Simulation summary

| formula | case | theory | remark | O 1s binding energy shift in the initial-state approximation, relative to the O mean in the pristine film [eV] | initial-state O 1s core-level binding energy shift relative to the same atom in the defect-free structure [eV] |
|---|---|---|---|---|---|
| gallium zinc oxide (amorphous, 1 Ga per 2 Zn) | O atom (bonded to 1 Ga and 3 Zn; 2.86 Å from the defect) at an O vacancy holding two H (charge +2; as one H on metal and a hydroxyl; the missing O was bonded to 1 Ga and 3 Zn; nearest metals Ga at 1.7 Å, Zn at 2.1 Å, Zn at 2.3 Å, Zn at 2.9 Å and Ga at 3.4 Å) | r2SCAN | not checked against measurements; a learned potential made the glass; without the cell's charged background, about 0.2 eV higher per unit of positive charge; with the core hole its sign may differ | 0.46 | 0.03 |
| gallium zinc oxide (amorphous, 5 Ga per 1 Zn) | O atom (bonded to 3 Ga; 3.14 Å from the defect) at an O vacancy (charge +2; the missing O was bonded to 3 Ga; nearest metals Ga at 1.8 Å, Ga at 1.9 Å, Ga at 2.6 Å, Ga at 3.2 Å and Ga at 3.3 Å) | r2SCAN | not checked against measurements; a learned potential made the glass; includes a lasting rearrangement of the glass; without the cell's charged background, about 0.2 eV higher per unit of positive charge; with the core hole its sign may differ | 0.03 | -0.16 |
| gallium zinc oxide (amorphous, 1 Ga per 1 Zn) | O atom (bonded to 2 Ga and 1 Zn; 3.45 Å from the defect) at an O vacancy (charge 0; the missing O was bonded to 3 Ga; nearest metals Ga at 1.6 Å, Ga at 1.7 Å, Ga at 2.4 Å, Zn at 3.0 Å and Zn at 3.4 Å) | r2SCAN | not checked against measurements; a learned potential made the glass; with the core hole its sign may differ | -0.03 | 0.05 |
| indium zinc oxide (amorphous, 5 In per 1 Zn) | O atom (bonded to 2 In and 2 Zn; 3.31 Å from the defect) at an O vacancy (charge 0; the missing O was bonded to 2 In and 2 Zn; nearest metals In at 1.6 Å, Zn at 1.9 Å, In at 2.2 Å, Zn at 2.7 Å and In at 3.8 Å) | r2SCAN | not checked against measurements; a learned potential made the glass; it may ionize in a larger cell; with the core hole its sign may differ | 0.04 | 0.08 |
| indium zinc oxide (amorphous, 1 In per 3 Zn) | O atom (bonded to 3 In and 1 Zn; 3.35 Å from the defect) at an O vacancy holding one H (charge -1; as H on metal; the missing O was bonded to 2 In and 2 Zn; nearest metals Zn at 1.9 Å, In at 1.9 Å, Zn at 2.1 Å, In at 2.4 Å and Zn at 2.7 Å) | r2SCAN | not checked against measurements; a learned potential made the glass; it may ionize in a larger cell; metals trap two of the electrons, and in HSE06 such forms are almost never as stable as charge +1; without the cell's charged background, about 0.2 eV higher per unit of positive charge; with the core hole its sign may differ | -0.34 | -0.19 |
| amorphous In-Ga oxide (In:Ga = 1:5) | O atom (bonded to 1 In and 3 Ga; to 3 Ga without the defect; 2.55 Å from the defect) at an O vacancy holding two H (charge +2; as one H on metal and a hydroxyl; the missing O was bonded to 1 In and 2 Ga; nearest metals Ga at 1.8 Å, Ga at 1.9 Å, In at 2.3 Å, Ga at 3.1 Å and Ga at 3.3 Å) | r2SCAN | not checked against measurements; a learned potential made the glass; without the cell's charged background, about 0.2 eV higher per unit of positive charge; with the core hole its sign may differ | 0.27 | 0.44 |
| amorphous In-Ga oxide (In:Ga = 1:2) | O atom (bonded to 3 Ga; 2.65 Å from the defect) at interstitial H (charge -1; as H on metal; nearest metals Ga at 1.5 Å, Ga at 2.5 Å, Ga at 3.0 Å, Ga at 3.1 Å and Ga at 3.3 Å) | r2SCAN | not checked against measurements; a learned potential made the glass; usually not the lowest form at this charge; without the cell's charged background, about 0.2 eV higher per unit of positive charge; with the core hole its sign may differ | -0.13 | 0.08 |
| gallium zinc oxide (amorphous, 2 Ga per 1 Zn) | O atom (bonded to 2 Ga and 1 Zn; 3.53 Å from the defect) at interstitial H (charge +1; as a hydroxyl; nearest metals Ga at 2.3 Å, Ga at 2.4 Å, Ga at 2.6 Å, Ga at 3.3 Å and Ga at 3.3 Å) | r2SCAN | not checked against measurements; a learned potential made the glass; without the cell's charged background, about 0.2 eV higher per unit of positive charge; with the core hole its sign may differ | -0.09 | 0.10 |